First-principles data

Crystal; Space group; Theory; Modulus of elasticity in shear [GPa]; Elastic modulus (E) [GPa]
MnMoHf; Imma; r²SCAN; 73; 191
pyrochlore thulium stannate; -; r²SCAN; 107; 271
LaMgGa4; P6/mmm; r²SCAN; 34; 88
Rh2Sr2Sb; C2/c; r²SCAN; 31; 80
perovskite GaLuO3; Pnma; r2SCAN+U; 96; 249
ReCa4N4; P-1; r²SCAN; 53; 133
GaNi3Ta2; P63/mmc; r2SCAN+rVV10; 99; 259
MgRuGe; P4/nmm; r²SCAN; 54; 137